## NaF(100)/RbAlF4(001) heterointerface
r2SCAN+rVV10 with HSE06 band edges results
band offset VBM(NaF) − VBM(RbAlF4): -0.573 eV
band offset CBM(NaF) − CBM(RbAlF4): -1.40 eV

## BiOCl(001)/BaMoO4(001) heterointerface
r2SCAN+rVV10 with HSE06 band edges results
band offset VBM(BiOCl) − VBM(BaMoO4): 0.280 eV
band offset CBM(BiOCl) − CBM(BaMoO4): -1.88 eV

## BiOI(001)/AgBr(100) heterointerface
r2SCAN+rVV10 with HSE06 band edges results
band offset VBM(BiOI) − VBM(AgBr): -1.55 eV
band offset CBM(BiOI) − CBM(AgBr): -1.48 eV

## CaF2(110)/Ge2ON2(110) heterointerface, fit 2
r2SCAN+rVV10 with HSE06 band edges results
band offset VBM(CaF2) − VBM(Ge2ON2): -3.47 eV
band offset CBM(CaF2) − CBM(Ge2ON2): 1.56 eV

## Fm-3m SrF2(111) on R-3m LaSb5O12(10-11), fit 2
r2SCAN+rVV10 with HSE06 band edges results
band offset VBM(SrF2) − VBM(LaSb5O12): -1.51 eV
band offset CBM(SrF2) − CBM(LaSb5O12): 2.86 eV

## BeTe(111)B/CaZn2P2(0001) heterointerface
r2SCAN+rVV10 with HSE06 band edges results
band offset VBM(BeTe) − VBM(CaZn2P2): -1.11 eV
band offset CBM(BeTe) − CBM(CaZn2P2): -0.226 eV

## Fm-3m LiF(100) on F-43m GaP(100)
r2SCAN+rVV10 with HSE06 band edges results
band offset VBM(LiF) − VBM(GaP): -5.47 eV
band offset CBM(LiF) − CBM(GaP): 4.17 eV

## KBr(100)/Ag2GeS3(110) heterointerface
r2SCAN+rVV10 with HSE06 band edges results
band offset VBM(KBr) − VBM(Ag2GeS3): -2.18 eV
band offset CBM(KBr) − CBM(Ag2GeS3): 1.72 eV

## cubic GaN(110)/MgSc2S4(110) heterointerface
r2SCAN+rVV10 with HSE06 band edges results
band offset VBM(GaN) − VBM(MgSc2S4): -0.122 eV
band offset CBM(GaN) − CBM(MgSc2S4): 0.273 eV

## cubic ZnS(110)/SrTiO3(110) heterointerface, fit 4
r2SCAN+rVV10 with HSE06 band edges results
band offset VBM(ZnS) − VBM(SrTiO3): 1.50 eV
band offset CBM(ZnS) − CBM(SrTiO3): 1.57 eV

## La2O2S(01-11)/La2O2Se(01-11) heterointerface
r2SCAN+rVV10 with HSE06 band edges results
band offset VBM(La2O2S) − VBM(La2O2Se): -0.800 eV
band offset CBM(La2O2S) − CBM(La2O2Se): 0.0214 eV

## GaSb(100)/KMnF3(100) heterointerface
r2SCAN+rVV10 with HSE06 band edges results
band offset VBM(GaSb) − VBM(KMnF3): 2.70 eV
band offset CBM(GaSb) − CBM(KMnF3): -1.76 eV

## trigonal SiO2(10-10)/MgB9N(0001) heterointerface
r2SCAN+rVV10 with HSE06 band edges results
band offset VBM(SiO2) − VBM(MgB9N): -3.68 eV
band offset CBM(SiO2) − CBM(MgB9N): 1.83 eV

## Ba2ZnSb2(011)/Ca2SnO4(010) heterointerface
r2SCAN+rVV10 with HSE06 band edges results
band offset VBM(Ba2ZnSb2) − VBM(Ca2SnO4): 3.24 eV
band offset CBM(Ba2ZnSb2) − CBM(Ca2SnO4): -0.620 eV

## P21/c Ag2SiS3(001) on P21/c ZrO2(11-1)
r2SCAN+rVV10 with HSE06 band edges results
band offset VBM(Ag2SiS3) − VBM(ZrO2): 2.28 eV
band offset CBM(Ag2SiS3) − CBM(ZrO2): -0.417 eV

## CdF2(110)/ZnSe(110) heterointerface
r2SCAN+rVV10 with HSE06 band edges results
band offset VBM(CdF2) − VBM(ZnSe): -3.28 eV
band offset CBM(CdF2) − CBM(ZnSe): -0.396 eV

## CaF2(110)/AlInP2(100) [zincblende (110)] heterointerface
r2SCAN+rVV10 with HSE06 band edges results
band offset VBM(CaF2) − VBM(AlInP2): -5.37 eV
band offset CBM(CaF2) − CBM(AlInP2): 1.93 eV

## CaMoO4(001)/hexagonal CdSe(11-20) heterointerface
r2SCAN+rVV10 with HSE06 band edges results
band offset VBM(CaMoO4) − VBM(CdSe): -2.70 eV
band offset CBM(CaMoO4) − CBM(CdSe): 0.663 eV

## AlN(11-20)/TeO3(01-12) heterointerface, fit 2
r2SCAN+rVV10 with HSE06 band edges results
band offset VBM(AlN) − VBM(TeO3): 1.52 eV
band offset CBM(AlN) − CBM(TeO3): 4.02 eV

## BaF2(110)/MgF2(110) heterointerface
r2SCAN+rVV10 with HSE06 band edges results
band offset VBM(BaF2) − VBM(MgF2): 0.961 eV
band offset CBM(BaF2) − CBM(MgF2): 0.165 eV

## cubic ZnS(110)/K2Se(111) heterointerface, fit 2
r2SCAN+rVV10 with HSE06 band edges results
band offset VBM(ZnS) − VBM(K2Se): -2.39 eV
band offset CBM(ZnS) − CBM(K2Se): -1.95 eV

## Nb2O5(100)/SnNb2O6(100) heterointerface
r2SCAN+rVV10 with HSE06 band edges results
band offset VBM(Nb2O5) − VBM(SnNb2O6): -2.79 eV
band offset CBM(Nb2O5) − CBM(SnNb2O6): -1.16 eV

## CaGeN2(110)/Ga2Te5(100) heterointerface
r2SCAN+rVV10 with HSE06 band edges results
band offset VBM(CaGeN2) − VBM(Ga2Te5): 0.255 eV
band offset CBM(CaGeN2) − CBM(Ga2Te5): 2.77 eV

## CaF2(111)/hexagonal Si3N4(0001) heterointerface
r2SCAN+rVV10 with HSE06 band edges results
band offset VBM(CaF2) − VBM(Si3N4): -5.08 eV
band offset CBM(CaF2) − CBM(Si3N4): -1.38 eV

## CaI2(0001)/hexagonal CdSe(0001)A heterointerface
r2SCAN+rVV10 with HSE06 band edges results
band offset VBM(CaI2) − VBM(CdSe): -1.50 eV
band offset CBM(CaI2) − CBM(CdSe): 1.33 eV

## KF(100)/NaCl(100) heterointerface
r2SCAN+rVV10 with HSE06 band edges results
band offset VBM(KF) − VBM(NaCl): -0.995 eV
band offset CBM(KF) − CBM(NaCl): 0.719 eV

## NaCl(100)/Cu3VSe4(100) heterointerface
r2SCAN+rVV10 with HSE06 band edges results
band offset VBM(NaCl) − VBM(Cu3VSe4): -2.94 eV
band offset CBM(NaCl) − CBM(Cu3VSe4): 2.05 eV

## NaBr(110)/RbHoSe2(10-14) heterointerface, fit 3
r2SCAN+rVV10 with HSE06 band edges results
remark: 4f levels left out
band offset VBM(NaBr) − VBM(RbHoSe2): -2.06 eV
band offset CBM(NaBr) − CBM(RbHoSe2): 0.717 eV

## In2O3(110)/Y2O3(110) heterointerface
r2SCAN+rVV10 with HSE06 band edges results
band offset VBM(In2O3) − VBM(Y2O3): 0.162 eV
band offset CBM(In2O3) − CBM(Y2O3): -2.91 eV

## P3121 GeO2(10-10) on C2/c Ta2O5(100)
r2SCAN+rVV10 with HSE06 band edges results
band offset VBM(GeO2) − VBM(Ta2O5): -1.29 eV
band offset CBM(GeO2) − CBM(Ta2O5): -0.544 eV

## I-42d CdSnAs2(101) on Cmcm CaSO4(100)
r2SCAN+rVV10 with HSE06 band edges results
band offset VBM(CdSnAs2) − VBM(CaSO4): 3.82 eV
band offset CBM(CdSnAs2) − CBM(CaSO4): -4.10 eV

## Fm-3m Xe(100) on R3c Ag3AsS3(11-20)
r2SCAN+rVV10 with HSE06 band edges results
band offset VBM(Xe) − VBM(Ag3AsS3): -2.86 eV
band offset CBM(Xe) − CBM(Ag3AsS3): 2.33 eV